According to MACE-MPA-0 (machine-learned potential), BeCdSeTe (space group Pmm2) has a ΔE_mix vs. P-4m2 Be2SeTe and P-4m2 Cd2SeTe of 70.89 meV per atom.